Computed values

According to LDA on r2SCAN+rVV10 geometries, a freestanding (100)-oriented HfO2 thin film 6 cation layers thick, cut from the ferroelectric orthorhombic Pca2_1 phase (polarization along c, HCl adsorbed on both sides, 2 per side per 25 Å² surface cell) (remark: not checked against measurements) has a γ_surf (mean of both faces, relative to the crystal and free HCl at 0 K) of -0.34 J m-2, an energy measured from the monoclinic (P21/c) bulk and a reservoir of free HCl at 0 K of -41.8 meV per cation, a relative energy of the parent bulk polymorph, referenced to bulk monoclinic P21/c of 48.6 meV per cation and a [E(slab + n HCl) − E(bare slab) − n E(HCl)]/n of -1.779 eV.

At the r2SCAN on r2SCAN+rVV10 geometries level, a freestanding (111)-oriented ZrO2 thin film 5 cation layers thick, cut from the ferroelectric orthorhombic Pca2_1 phase (polar axis c, in-plane lattice relaxed, with areas as cut, with 1 × (OH⁻ added on the positive face and H⁺ added on the negative face) per 46 Å² cell) (remark: not checked against measurements) shows a γ_surf (mean of both faces, relative to the crystal and free H2O at 0 K) of 0.92 J m-2, an energy measured from the monoclinic (P21/c) bulk and a reservoir of free H2O at 0 K of 311.2 meV per cation, a relative energy of the parent bulk polymorph, referenced to bulk monoclinic P21/c of 50.0 meV per cation and an energy of reaction of the pristine film with H2O, per charge pair formed on its faces (negative if exothermic) of -2.367 eV.

According to LDA on r2SCAN+rVV10 geometries, a nonpolar o-phase (Pbcn) Hf0.5Zr0.5O2 (001) film with 5 layers of metal ions and vacuum on both sides (Miller indices referred to a 5.0 × 5.7 × 5.2 Å cell, alternating Hf and Zr planes, clean surface) (remark: not checked against measurements) has a γ_surf (mean of both faces) of 1.81 J m-2, a total energy relative to the bulk m-phase (P21/c) of 832.8 meV per cation, a relative energy of the parent bulk polymorph, referenced to bulk monoclinic P21/c of 194.3 meV per cation and a vacuum-level difference ΔE_vac between the two sides (absolute value) of 0.00 eV.

According to LDA on r2SCAN+rVV10 geometries, a free-standing TiO2(001) thin film (rutile, P42/mnm, 10 cation layers) (2 by 2 cell, each surface having taken up 4 HCl for every 84 Å²) (remark: not checked against measurements) has a γ_surf (mean of both faces, relative to the crystal and free HCl at 0 K) of 0.12 J m-2 and a [E(slab + n HCl) − E(bare slab) − n E(HCl)]/n of -1.928 eV.